According to r2SCAN with semicore states, an O atom (bonded to 1 In and 2 Ga at 1.84 to 2.24 Å) in a-InGaZnO₄ (quenched structure 3, no defects) (remark: such values missed their lab check; a learned potential made the glass) has a NQCC C_Q for ¹⁷O of 4.12 MHz.